Simulation summary

With r2SCAN, we obtain for the (20-1) surface of K$_2$Zn$_2$Si$_8$O$_{19}$ in C2 (outermost layer O, subsurface Zn and O) an occupied surface-state level above the bulk VBM of 0.83 eV, a lowest empty surface level below the bottom of the conduction band of 0.15 eV and a directionally averaged tensile surface stress of -0.2 N/m.
With r2SCAN, we obtain for a neutral U vacancy in Pb2UO2(PO4)2 in P-1 (U-rich) a formation energy E$_f$ of 15.99 eV.
Calculations on FeCrO$_2$Cl$_2$ in Pmm2 with r²SCAN+U+rVV10 yield a single-layer thickness (outermost atoms, center to center) of 5.14 Å, a relaxation strain of the exfoliated layer of 0.0 %, a bulk interlayer spacing of 7.77 Å and a minimum interlayer atom–atom distance of 3.64 Å.
With r2SCAN, we obtain for the (001) surface of Fe$_8$N in I4/mmm (outermost layer Fe, subsurface 2 Fe and, on the other side, outermost layer Fe$_4$N, subsurface Fe) a mean E$_{surf}$ of 2.40 J/m^2 and an azimuthally averaged mean surface stress (tensile > 0) of 2.6 N/m.
Calculations on Al vacancy in chalcopyrite InAlAs2 in I-42d with r²SCAN+rVV10 with HSE06 band edges (remark: further charges may be stable) yield a PL band width W(300 K) for electron capture by the -1 state of 0.20 eV.
With r²SCAN+rVV10, we obtain for the (110) surface of ordered Ba$_2$Ge$_{0.5}$Si$_{0.5}$S$_4$ in Pmc2$_1$ (outermost layer 2 Ba, subsurface S) a surface energy per unit area of 0.57 J/m^2.
With r²SCAN with HSE06 band edges, we obtain for interstitial N in Ba5Si2N6 in P212121 (in equilibrium with the phases into which the crystal would decompose) a defect formation energy at the valence band maximum (q = -3) of 7.58 eV.
With r2SCAN, we obtain for the (011) surface of Ba3Sb2O6 in P-1 (ending in Sb over Ba) an occupied surface-state level above the bulk VBM of 0.15 eV, a lowest empty surface level below the bottom of the conduction band of 0.12 eV and a directionally averaged tensile surface stress of 0.0 N/m.
With HSE06, we obtain for the (001) surface of SrS$_3$ in P-42$_1$m (outermost layer 2 S, subsurface S, from the bulk band edges) a conduction band minimum below the vacuum level of 4.07 eV.
Calculations on the (010) surface of BaNd$_2$NiO$_5$ in Immm (outermost layer 2 O, subsurface BaNd$_2$NiO) with r²SCAN+U (remark: 4f levels left out) yield a directionally averaged tensile surface stress of 1.4 N/m.
Calculations on the (010) surface of Sr$_5$CaTe$_6$ in C2/m (outermost layer Sr$_2$Te$_2$, subsurface SrCaTe$_2$, from the bulk band edges) with r²SCAN+rVV10 yield an ionization potential of 4.65 eV.
Calculations on oxygen on the carbon site in Al$_4$CO$_4$ in Cmc2$_1$ (in the growth that favours it most) with r²SCAN with HSE06 band edges yield a formation energy (E$_F$ = E$_g$/2) of 2.16 eV.